1. tetragonal ScAg₂ (I4/mmm, #139), r2SCAN-optimized geometry: LAK + Boltzmann transport with a constant mean free path (remark: not checked against measurements) Δρ⊥/ρ0 (orbital, averaged over three axes, Bλ = 100 T·nm) 0.40 %, Δρ⊥/ρ0 (orbital, averaged over three axes, Bλ = 1000 T·nm) 17 %, longitudinal orbital magnetoresistance Δρ/ρ at Bℓ = 100 T nm, averaged over three axes 0.22 %, longitudinal orbital magnetoresistance Δρ/ρ at Bℓ = 1000 T nm, averaged over three axes 9.9 %
2. InGaZnO₄ in the amorphous phase, O atom (neighbours Ga at 1.88 Å (which has 4 O), Zn at 1.96 Å (4 O), In at 2.11 Å (5 O), In at 2.19 Å (5 O); 3.05 Å from the defect) at an O vacancy holding one H (charge +1; as H on metal; the missing O was bonded to 1 In, 1 Ga and 1 Zn; nearest metals Zn at 1.9 Å, Ga at 2.0 Å, In at 2.2 Å, Ga at 2.6 Å and Ga at 2.9 Å): r2SCAN ΔSCF (remark: not checked against measurements; a learned potential made the glass; without the cell's charged background, about 0.2 eV higher per unit of positive charge) O 1s XPS binding energy shift vs. the mean over O atoms in the defect-free film 0.01 eV
3. substrate-free HfO₂ film 4 cation layers thick, cut parallel to the (010) plane of the non-polar Pbcn crystal, orientation given in the axes of a 4.9 × 5.7 × 5.2 Å cell, both faces clean: LDA on r2SCAN+rVV10 geometries (remark: not checked against measurements) surface energy (mean of both faces) 1.62 J m-2, total energy relative to the bulk m-phase (P21/c) 829.1 meV per cation, total energy of the corresponding bulk phase relative to the bulk m-phase (P21/c) 184.9 meV per cation, unsigned vacuum potential jump ΔV_vac between opposite faces 0.00 eV
4. amorphous In-Ga-Zn-O (In:Ga:Zn = 2:1:2), O atom (bonded to 1 In, 1 Ga and 1 Zn; 2.98 Å from the defect) at an O vacancy holding one H (charge +1; as H on metal; the missing O was bonded to 1 In, 1 Ga and 2 Zn; nearest metals Zn at 2.0 Å, Zn at 2.0 Å, Ga at 2.2 Å, In at 2.9 Å and Zn at 3.1 Å): DFT (r2SCAN) (remark: such values missed their lab check; a learned potential made the glass; includes a lasting rearrangement of the glass) NQCC C_Q for ¹⁷O 5.02 MHz, EFG asymmetry parameter η 0.06
5. isolated Cu⁰–Se⁰ atom pair, lowest-lying state found, unrestricted orbitals: scalar-relativistic r2SCAN Nα − Nβ at R = 1.2 Å 1, Nα − Nβ at R = 1.3 Å 1, Nα − Nβ at R = 1.4 Å 1, Nα − Nβ at R = 1.5 Å 1, Nα − Nβ at R = 1.6 Å 1, Nα − Nβ at R = 1.8 Å 1
6. tetragonal SrOs₂P₂ (I4/mmm, #139), r2SCAN-optimized geometry: DFT (r2SCAN) ballistic conductance per unit area across the (001) plane 0.296 ×10¹⁵ S/m², ballistic conductance per unit area across the (100) plane 0.400 ×10¹⁵ S/m², ballistic conductance per unit area across the (110) plane 0.383 ×10¹⁵ S/m², ballistic conductance per unit area across the (101) plane 0.394 ×10¹⁵ S/m², ballistic conductance per unit area across the (111) plane 0.378 ×10¹⁵ S/m²
7. amorphous In-Zn oxide (In:Zn = 1:3), O atom (neighbours Zn at 1.84 Å (which has 3 O), Zn at 2.01 Å (4 O), Zn at 2.08 Å (4 O), Zn at 2.35 Å (5 O); 3.54 Å from the defect) at an O vacancy (charge +2; the missing O was bonded to 1 In and 3 Zn; nearest metals In at 2.1 Å, Zn at 2.3 Å, Zn at 2.7 Å, Zn at 3.1 Å and Zn at 3.2 Å): HSE06 ΔSCF on r2SCAN geometries (remark: not checked against measurements; a learned potential made the glass; without the cell's charged background, about 0.2 eV higher per unit of positive charge) O 1s XPS binding energy shift vs. the mean over O atoms in the defect-free film 0.12 eV
8. dissociative electron attachment to gas-phase GeH₂I₂ yielding I⁻ and GeH₂I: ωB97M-V//ωB97X-D3(BJ) (remark: not checked against measurements) 0 K thermochemical threshold energy -0.31 eV
9. Si3H8 adsorbed on α-cristobalite SiO2(101) with 4.9 single silanols per nm², coverage 0.61 per nm², intact: r2SCAN+rVV10 (remark: some Bader basins are ill defined) adsorbate charge state from Bader charge analysis (net charge, electron gain negative) 0.02 e
10. elementary step CH₃N(CH)CH₂* → CH₃NCH* + CH₂* on IrAl(110) with mixed Al/Ir termination: harmonic transition-state theory on optB88-vdW//rev-vdW-DF2 (remark: the same calculation in rev-vdW-DF2 missed its lab check on barriers) decadic logarithm of the forward rate coefficient in s⁻¹ at 200 °C 1.8, decadic logarithm of the forward rate coefficient in s⁻¹ at 300 °C 3.7, decadic logarithm of the forward rate coefficient in s⁻¹ at 400 °C 5.0, log₁₀(k_−1/s⁻¹), reverse step, per site with θ = 1 for each reacting adsorbate, T = 300 °C 6.0
11. hydroxylated monoclinic ZrO2(-111), with 4.5 bridging OH per nm², reaction O-H* + SiH2(NEt2)2 → O-SiH2(NEt2)* + HNEt2 (first ligand exchange), 1.33 nm² cell: r2SCAN+rVV10 zero-point vibrational contribution to the activation energy out of the adsorbed precursor state -0.09 eV, zero-point energy correction to the transition-state energy relative to the separated reactants 0.01 eV, ΔE_ZPE of adsorption, prior to reaction 0.09 eV, ΔZPE of reaction (separated reactants → separated products) 0.04 eV
12. a free-standing (110) film of 2 cation layers cut from tetragonal (P42/nmc) Hf0.5Zr0.5O2, indexed on a 3.6 × 3.6 × 5.2 Å cell, Hf and Zr in alternate planes, with 2 × (O replaced by 2 F) on each face per 26 Å² cell: r2SCAN+rVV10 (remark: not checked against measurements; the film left that phase as it relaxed, and what it became depends on the search) average Bader charge on the cations of cation plane 1, counting inwards from the surface (mean of the two sides) 2.77 e